Calculations on AlGe3Ni12 (#123) with r2SCAN meta-GGA yield a (ρλ)_max (worst transport axis) of 38.1 ×10⁻¹⁶ Ω m² and a transport spin polarisation of 27 %.
Calculations on FeO24P6Ti4 (#2) with r2SCAN+U yield a linear pressure coefficient of Eg of -40.9 meV/GPa, a calculated band gap volume deformation potential of 4.49 eV, a calculated rate of change of the minimum vertical gap with the natural logarithm of volume of 4.71 eV, a slope of ln(magnetic moment) vs. ln(volume) of -0.07 and an inverse volume compressibility of 110 GPa.
Calculations on Mg4Ni5Bi4 (R3m) with r2SCAN meta-GGA yield a ħω_p of 3.98 eV, a Fermi-surface rms average of vF of 4.90 ×10⁵ m/s, a ρ·λ of 16.0 ×10⁻¹⁶ Ω m², a lowest free-carrier plasma energy of 3.06 eV, a largest principal value of ωp of 4.36 eV and a product of bulk resistivity and mean free path (ρ0λ) along the optimal axis of 13.3 ×10⁻¹⁶ Ω m².
With r2SCAN meta-GGA, we obtain for GaLa2P3Rh4 (#115) a volume-specific absorption cross-section σ_abs/V of a small sphere in H₂O (400–700 nm) of 17 μm²/μm³ and a volume-specific absorption cross-section σ_abs/V of a small sphere in H₂O (700–1350 nm) of 6.6 μm²/μm³.
Calculations on Cu4Ga2YZn (#166) with r2SCAN meta-GGA yield a CIELAB lightness L* of 82, a CIELAB a* of 10, a CIE 1976 b* coordinate of 13 and a C* of 17.
Calculations on LiNpO8Ti2 (#12) with r2SCAN meta-GGA yield a hole effective mass at 20° from the a* axis of 1.1 m₀, a hole effective mass along b of 2.3 m₀ and a mh* (20° from c) of 2.3 m₀.
With r2SCAN meta-GGA, we obtain for Pt6RuZn (#123) a principal EFG component Vzz at the Ru site of 1.05 ×10²¹ V/m², a η of the EFG at Ru of 0.00, an absolute value of the nuclear quadrupole coupling constant of ruthenium of 11.7 MHz, a highest ν_NQR(Ru) of 3.50 MHz, a principal EFG component Vzz at the Zn site of 0.11 ×10²¹ V/m² and a η of the EFG at Zn of 0.00.
Calculations on C16H14CaN2O4 (#15) with r2SCAN + SOC yield a spin-splitting energy ΔE (VB) of 0.00 meV, a VB spin-splitting coefficient α of 0.00 eV Å, a conduction-band spin splitting of 0.00 meV and a conduction band spin splitting parameter αc of 0.00 eV Å.
With r2SCAN meta-GGA, we obtain for As2Rh5Sr (#71) a reflectance at 450 nm of 54 %, a reflectance at 550 nm of 57 %, a reflectance at 633 nm of 58 % and a reflectance at 650 nm of 59 %.
With r2SCAN meta-GGA, we obtain for Ag2ClF2 (#70) a hole effective mass along b of 1.4 m₀, an effective mass of holes in the a direction of 2.4 m₀ and a c-axis hole effective mass of 15 m₀.
With r2SCAN meta-GGA, we obtain for HgO6PuRb2 (#12) a DOS at EF with SOC of 0.41 per eV per atom.
With r2SCAN meta-GGA, we obtain for Cs3Cu8Se6 (#12) a mean Bader basin volume V_Bader of Cs of 35.2 Å3, a mean Bader basin volume V_Bader of Cu of 13.5 Å3 and a mean Bader basin volume V_Bader of Se of 28.2 Å3.